DFT-PBE run on CCr6NSb2 (Fm-3m), non-spin-polarized finished: density = 7.95 g cm⁻³, cohesive energy of the solid = 4.27 eV atom⁻¹, D(EF) = 1.50 per eV per atom
DFT-PBE run on CdCs2O2 (I4/mmm) finished: density = 4.55 g cm⁻³, signed distance to the hull of all other phases (positive above) = -49 meV atom⁻¹, cohesive energy of the solid = 2.76 eV atom⁻¹
DFT-r2SCAN run on HfNiSi (Pnma) finished: density = 10.18 g cm⁻³, cohesive energy of the solid = 6.14 eV atom⁻¹, D(EF) = 0.12 per eV per atom
r²SCAN+U run on Ag2Mn3O8 (C2/m) finished: density = 5.70 g cm⁻³, signed distance to the hull of all other phases (positive above) = 41 meV atom⁻¹, D(EF) = 0.25 per eV per atom